- WGe2 (space group I4/mmm, #139), under 3 GPa pressure: PET-OMAD-S (machine-learned potential) V/N 14.7 A^3/atom
- In3As2Sb (space group I-4m2, #119): MACE-MPA-0 (machine-learned potential) V/N 31.8 A^3/atom
- ErHf4Mn5Sn5 (space group R3m, #160): DFT-PBE V/N 21.5 A^3/atom
- CdMnTe2 (space group P-3m1, #164): DFT-PBE (remark: not the ground state) V/N 26.8 A^3/atom